Calculated properties

GFN1-xTB (tight binding) predicts that BN [Fmm2] (uniaxially strained by +2.4% along [100]) has a lowest optical phonon at the zone centre (negative if imaginary) of 643.3 cm⁻¹.

PBEsol predicts that Cu2SSe [P3m1] (under biaxial strain of +2% in the (0001) plane) has a strain normal to the (0001) plane of -0.967 %.